Computed values

1. LiSnBr3 (space group R3c): r2SCAN+rVV10 largest coupling of a shear thickness vibration 36.3 %
2. orthorhombic KSbP$_{2}$S$_{6}$ (space group P2$_{1}$2$_{1}$2$_{1}$, no. 19): r2SCAN+rVV10 largest coupling of a shear thickness vibration 4.0 %, largest transverse coefficient e31,f of a clamped film 0.56 C/m², largest harvesting figure e31,f²/ε 1.2 GPa
3. orthorhombic Pr$_{4}$O$_{4}$Se$_{3}$ (space group Amm2, no. 38): DFT (r2SCAN) largest coupling of a shear thickness vibration 36.3 %
4. monoclinic K$_{2}$Dy$_{3}$O$_{10}$B$_{3}$ (space group Cm, no. 8): DFT-PBEsol largest coupling of a shear thickness vibration 28.8 %, largest transverse coefficient e31,f of a clamped film 2.60 C/m², largest harvesting figure e31,f²/ε 30.9 GPa